DFT results

PBEsol run on wurtzite InN in P63mc, W on In's site, charge +3 (remark: from a small supercell, whose images affect the defect strongly; the host's gap nearly or wholly closes in this functional) finished: on-site force constant of W (softest direction) = 41.6 eV/Å², on-site force constant of W (intermediate direction) = 42.7 eV/Å², on-site force constant of W (stiffest direction) = 42.7 eV/Å²
r2SCAN run on zinc-blende BP in F-43m, W on B's site, neutral, 1 unpaired electron (remark: rough, as its electronic state depends on the k-points; the force constants are rough; sensitive to a small gap between the defect's levels) finished: on-site force constant of W (softest direction) = 29.8 eV/Å², on-site force constant of W (intermediate direction) = 30.4 eV/Å², on-site force constant of W (stiffest direction) = 30.4 eV/Å²